DFT results

With r2SCAN+rVV10, we obtain for a slab model of the monoclinic ZrO₂ (1̄11) surface (P21/c, free-standing, 6 cation layers) (bare slab, 1 Al substituting Zr plus 1 F substituting O per 44 Å², dopants in the outermost cation plane) (remark: not checked against measurements) a solution energy per Al, taking up corundum and HF and giving off monoclinic ZrO₂ and H₂O of -0.551 eV per Al and a change in vacuum-level discontinuity on dopant incorporation (surface near the dopants minus remote surface) of 0.01 eV.

With r2SCAN on r2SCAN+rVV10 geometries, we obtain for a slab model of the monoclinic HfO₂ (111) surface (P21/c, free-standing, 6 cation layers) (bare, Al_Hf (1) with H_i (1) per 49 Å² cell, both in the first subsurface cation layer) (remark: not checked against measurements) a solution energy (corundum and H₂O consumed, monoclinic HfO₂ formed) of 0.839 eV per Al and a change in vacuum-level discontinuity on dopant incorporation (surface near the dopants minus remote surface) of -0.01 eV.